{"formula": "the aqueous cleavage of the Ti-O bond of Ti(OSiH3)2(OH)-OSiH3 (a cluster model of a silicate of Ti) by water", "case": "3 further explicit waters, in pure water, hydrolysis", "xc": "LC-ωPBE-D3(BJ)/SMD//B3LYP-D4", "remark": "this method missed its lab check; the metal has fewer neighbors than in many solids, so may react far more easily than its film; the metal may hold too few waters; ωB97M-V's barriers on metals are below measured ones; forms with a further bridge, which can be much lower, were left out", "Gibbs energy barrier at 25 °C (largest rise from the reactants or any minimum reached first) [kJ/mol]": 52.1, "log10 of the Eyring rate per bond in s⁻¹ (25 °C, in pure water)": 3.7}
{"formula": "attack of H3PO4(aq) that breaks the Si–N bond of Si(OH)3-NHSiH3 (a cluster representing silicon nitride)", "case": "extra explicit waters: 4, etchant: 1 M, mechanism: associative", "xc": "LC-ωPBE-D3(BJ)/SMD//B3LYP-D4", "remark": "this method missed its lab check; ωB97M-V's Si-N barriers are far below those from measured etch rates", "Gibbs energy barrier at 25 °C (largest rise from the reactants or any minimum reached first) [kJ/mol]": 40.2, "log10 of the Eyring rate per bond in s⁻¹ (25 °C, 1 mol/L of etchant)": 5.7}
{"formula": "aqueous cleavage of the Ge-Si bond of Ge(OH)-Si at a corner of a ten-atom cage cut from silicon and capped with H, as on a (111) face, with Si elsewhere (a cluster model of SiGe) by OH⁻", "case": "extra explicit waters: 3, etchant: 1 M, mechanism: associative", "xc": "ωB97M-V/C-PCM//B3LYP-D4", "remark": "this method missed its lab check; ωB97M-V's barriers for Ge and SiGe are far above those from measured etch rates", "Gibbs energy barrier at 25 °C (largest rise from the reactants or any minimum reached first) [kJ/mol]": 92.2, "log10 of the Eyring rate per bond in s⁻¹ (25 °C, 1 mol/L of etchant)": -3.4}
{"formula": "aqueous Ge(OGeH3)(OH)2-OGeH3 + OH⁻ reaction (Ge–O cleavage, GeO2 cluster model)", "case": "extra explicit waters: 3, etchant: 1 M, mechanism: associative", "xc": "ωB97M-V/SMD//B3LYP-D4", "remark": "this method missed its lab check", "Gibbs energy barrier at 25 °C (largest rise from the reactants or any minimum reached first) [kJ/mol]": 38.4, "log10 of the Eyring rate per bond in s⁻¹ (25 °C, 1 mol/L of etchant)": 6.1}
{"formula": "cleavage of Si(OH)3-SiH2BH3⁻ at its Si-Si bond by HF2⁻ in water, as a cluster model for boron-doped silicon", "case": "3 additional explicit water molecules, 1 M etchant, associative pathway, not the lowest path found", "xc": "ωB97M-V/SMD//B3LYP-D4", "remark": "this method missed its lab check; continuum solvation is poor at so high a charge", "Gibbs energy barrier at 25 °C (largest rise from the reactants or any minimum reached first) [kJ/mol]": 125.2}
{"formula": "HO2⁻-mediated scission of Ti-N in Ti(OH)3-NHTi(OH)3 (oxidised-surface cluster model of Ti nitride) in water, without breaking the O-O bond of HO2⁻", "case": "3 additional explicit water molecules, 1 M etchant, alternative to the lowest pathway found, incoming group binds to the metal first", "xc": "r2SCAN-D4/SMD//B3LYP-D4", "remark": "this method missed its lab check; the metal has fewer neighbors than in many solids, so may react far more easily than its film; the metal may hold too few waters; ωB97M-V's barriers on metals are below measured ones; forms with a further bridge, which can be much lower, were left out", "Gibbs energy barrier at 25 °C (largest rise from the reactants or any minimum reached first) [kJ/mol]": 20.4}
{"formula": "Ge-Ge bond cleavage in GeH2(GeH3)-GeH3 (a cluster model of germanium) by HF2⁻ in aqueous solution", "case": "etchant at 1 mol/L, no additional explicit waters, direct adduct-free path", "xc": "LC-ωPBE-D3(BJ)/SMD//B3LYP-D4", "remark": "this method missed its lab check; with so few waters the barrier may be far off; ωB97M-V's barriers for Ge and SiGe are far above those from measured etch rates", "Gibbs energy barrier at 25 °C (largest rise from the reactants or any minimum reached first) [kJ/mol]": 151.6, "log10 of the Eyring rate per bond in s⁻¹ (25 °C, 1 mol/L of etchant)": -13.8}
{"formula": "the aqueous cleavage of the Ge-Si bond of Ge(SiH3)(OH)2-SiH3 (a cluster model of SiGe) by water", "case": "2 further explicit waters, in pure water, an alternative to the lowest path found, direct path with no adduct", "xc": "PBE0-D3(BJ)/SMD//B3LYP-D4", "remark": "this method missed its lab check; ωB97M-V's barriers for Ge and SiGe are far above those from measured etch rates", "Gibbs energy barrier at 25 °C (largest rise from the reactants or any minimum reached first) [kJ/mol]": 156.7}